HSE12 predicts that Ni7Ge (Fm-3m) (remark: doubtful) has a volume of 11 Å³ per atom.